Computed values

K$_5$AuPoO$_2$ [P4/mmm] by r²SCAN shifted to the HSE06 gap + spin-orbit coupling → ordinary refractive index at 589 nm 1.93, refractive index n in the crystallographic c direction at λ = 589 nm 2.12
BaZn3V2O8(OH)2 [R-3m] by r²SCAN shifted to the HSE06 gap → ordinary refractive index at 589 nm 1.97, refractive index n in the crystallographic c direction at λ = 589 nm 2.02